r²SCAN run on Al2PAs (space group P3m1) finished: lattice constant a = 3.935 Å, lattice constant c = 19.42 Å, density = 3.059 g/cm³, mean distance to the nearest neighbour = 2.401 Å, shortest distance from P to its first shell of neighbours = 2.381 Å, longest distance from P to its first shell of neighbours = 2.398 Å
GGA-PBE run on CoPtCu6 (space group P-6m2) finished: lattice constant a = 5.213 Å, lattice constant c = 4.237 Å, density = 10.58 g/cm³, mean distance to the nearest neighbour = 2.576 Å, shortest distance from Pt to its first shell of neighbours = 2.607 Å, longest distance from Pt to its first shell of neighbours = 2.618 Å
PBE+D3(BJ) run on Li2Nb4O11 (space group C2/m), at 3 GPa finished: lattice constant a = 15.19 Å, lattice constant b = 3.728 Å, lattice constant c = 9.132 Å, density = 4.345 g/cm³, mean distance to the nearest neighbour = 1.834 Å, shortest distance from Nb to its first shell of neighbours = 1.732 Å
GGA-PBE run on CrMoC2 (space group R-3m) finished: lattice constant a = 3.032 Å, lattice constant c = 14.48 Å, density = 7.428 g/cm³, mean distance to the nearest neighbour = 2.106 Å, shortest distance from Mo to its first shell of neighbours = 2.170 Å, longest distance from Mo to its first shell of neighbours = 2.170 Å